[PBE0] HfZrO₄ (hafnium zirconate) [#7], Y_Zr-Y_Zr pair, ordered arrangement of the alloy atoms (remark: the host may rearrange around Y_Zr–Y_Zr(+1)): transition level above valence band (+1/0) = 0.97 eV
[DFT-r2SCAN] zeta-Fe2N-type tungsten semicarbide, dilute Sr_W center (remark: with a chemical potential of 0.0 eV for the replaced atom): heat of solution from its element = 3.69 eV
[DFT-r2SCAN] ScMgAu₂Si₂ (0001) surface [#187], Au termination above Si and, on the other side, Mg termination above Au: mean surface energy = 1.01 J/m², mean tensile surface stress averaged over directions = -1.1 N/m
[DFT-r2SCAN] Sm₂Zn₆Ge₃ (11-21) surface [#189], a half-occupied layer of Zn termination above Ge: work function = 4.51 eV
[r²SCAN+rVV10] SrSn2O3 [Pcca]: exfoliation energy = 9.2 meV/Å², exfoliation energy = 22 meV/atom, exfoliation energy from a better stacking = 17.0 meV/Å²
[DFT-HSE06] Sr₃B₂S₆ [#15], Hᵢ center: transition level above valence band (+1/-1) = 1.45 eV, transition level below conduction band (+1/-1) = 1.85 eV
[DFT-r2SCAN] baddeleyite-type hafnium dioxide, Hᵢ-Ba_Hf pair (remark: the host may rearrange around Ba_Hf–H_i(+1)): transition level above valence band (+1/-1) = 0.63 eV
[DFT-r2SCAN] alpha-zirconium diantimonide (010) surface, a half-occupied layer of Sb termination above Sb and Sb: work function = 4.61 eV